Calculated properties

Calculations on the reaction O-Fe(iPr-amd)* + H2O + H2O → O-Fe(OH)* + HiPr-amd + H2O (co-reactant's ligand exchange; following O-H* + Fe(iPr-amd)2 → O-Fe(iPr-amd)* + HiPr-amd; the grafted Fe is bonded to one O and one OH of the surface; iPr-amd = N,N'-diisopropylacetamidinato) on low-cristobalite SiO<sub>2</sub>(101) with 4.9 single silanol groups per square nanometre (in-plane supercell area 1.63 nm²) with ωB97M-V//r2SCAN+rVV10 (remark: not checked against measurements) yield a binding energy of both co-adsorbed molecules before reaction, negative if bound of -1.35 eV, a net reaction energy including product desorption, from separated reactants to separated products of 0.81 eV, a reaction energy from separated reactants to separated products, best site found of 0.44 eV, an energy of reaction from isolated reactants to adsorbed products, before any product desorbs of -1.38 eV and a desorption energy E<sub>des</sub> of both volatile products of 2.19 eV.